{"formula": "Ce5Mn2B6", "sg": "R-3m", "xc": "DFT (r2SCAN)", "average Bader volume per Ce atom [Å^3]": 25.4, "average Bader volume per Mn atom [Å^3]": 14.7, "average Bader volume per B atom [Å^3]": 8.5}